Computed values

1. Hf2 Lu1 Zr1 (space group Pmm2): DFT-PBE formation energy 0.03 eV/atom
2. P1 Ru1 Sc1 (space group P-62m): DFT-PBE (remark: doubtful) density of states within about 0.2 eV of the Fermi level 0.320 states/eV per atom
3. GeSc2S4 (space group I-4m2): DFT-PBE (remark: without LO-TO splitting) highest zone-center phonon 308 cm-1
4. Al2PAs (space group R3m): DFT-PBEsol transverse speed of sound in a polycrystal 3.744 km/s, elastic Debye temperature 442.0 K
5. O4 Si1 Ti1 (space group Cmmm), +3% uniaxial strain along [001]: rigid-ion Morse (force field) volume 9.5 Å³/atom
6. rhombohedral perovskite KNbO$_3$: DFT-PBE lattice constant a 5.735 Å, lattice constant c 7.059 Å, density 4.460 g/cm³, mean distance to the nearest neighbour 2.071 Å, shortest distance from Nb to its first shell of neighbours 1.893 Å, longest distance from Nb to its first shell of neighbours 1.893 Å [experimental value: KNbO3 (orthorhombic, Amm2): density = 4.617 g/cm³]
7. tetragonal SrTiO3 (space group I4/mcm): DFT-PBEsol (remark: doubtful) lowest optical phonon at the zone centre (negative if imaginary) -48.98 cm⁻¹
8. γ-MoC (space group P-6m2), at 12 GPa: LDA (VWN) density of states within about 0.2 eV of the Fermi level 0.210 states/eV per atom, mean Fermi velocity 5.700 10⁵ m/s, Drude plasma energy (mean over directions) 4.322 eV, Drude plasma energy (in the basal plane) 4.479 eV, Drude plasma energy (along c) 3.991 eV, resistivity times mean free path, ρλ (mean over directions) 16.00 10⁻¹⁶ Ω m²